{"compound": "Mg6NiFeO8", "space_group": "I4/mmm", "method": "r2SCAN+U", "shear modulus [GPa]": 121, "Young's modulus [GPa]": 295}
{"compound": "orthorhombic CsScO2", "space_group": "#33", "method": "r²SCAN", "shear modulus [GPa]": 19, "Young's modulus [GPa]": 51}
{"compound": "LiPb4GdTh6Cl36", "space_group": "P3", "method": "r2SCAN+rVV10", "shear modulus [GPa]": 8, "Young's modulus [GPa]": 22}
{"compound": "rhombohedral BaHfAs2", "space_group": "#166", "method": "r²SCAN", "shear modulus [GPa]": 43, "Young's modulus [GPa]": 108}
{"compound": "orthorhombic Zr3NiN", "space_group": "#63", "method": "r²SCAN", "shear modulus [GPa]": 85, "Young's modulus [GPa]": 217}
{"compound": "KLaCo3Ge3", "space_group": "P4/nmm", "method": "r2SCAN+rVV10", "shear modulus [GPa]": 31, "Young's modulus [GPa]": 77}
{"compound": "trigonal Bi2W4Se5S3Br3Cl3", "space_group": "#143", "method": "r²SCAN", "shear modulus [GPa]": 11, "Young's modulus [GPa]": 28}
{"compound": "tetragonal BaCa4Pt2In", "space_group": "#140", "method": "r²SCAN", "shear modulus [GPa]": 18, "Young's modulus [GPa]": 48}
{"compound": "tetragonal Sc5Ge2S3", "space_group": "#139", "method": "r²SCAN", "shear modulus [GPa]": 58, "Young's modulus [GPa]": 143}
{"compound": "hexagonal Tb2Ir3Si", "space_group": "#194", "method": "r²SCAN", "shear modulus [GPa]": 84, "Young's modulus [GPa]": 219}
{"compound": "tetragonal MoSiO5", "space_group": "#85", "method": "r2SCAN+U", "shear modulus [GPa]": 43, "Young's modulus [GPa]": 94}
{"compound": "hexagonal ScTe", "space_group": "#194", "method": "r2SCAN+rVV10", "shear modulus [GPa]": 35, "Young's modulus [GPa]": 91}
{"compound": "orthorhombic CuZn2GaTe4", "space_group": "#31", "method": "r²SCAN", "shear modulus [GPa]": 26, "Young's modulus [GPa]": 67}
{"compound": "rhombohedral Al4RhF15", "space_group": "#167", "method": "r²SCAN", "shear modulus [GPa]": 62, "Young's modulus [GPa]": 132}
{"compound": "trigonal K2BaO2", "space_group": "#164", "method": "r2SCAN+rVV10", "shear modulus [GPa]": 21, "Young's modulus [GPa]": 53}
{"compound": "triclinic La4Zn2TaVO12", "space_group": "#2", "method": "r2SCAN+U", "shear modulus [GPa]": 61, "Young's modulus [GPa]": 163}